| crystal | method | remark | activation barrier from the adsorbed reactant [eV] |
|---|---|---|---|
| cyclo[C(CHC)CCCHCH]* → CCHCHC(C)CHC* on Ru(0001) | rev-vdW-DF2 | this method missed its lab check | 0.46 |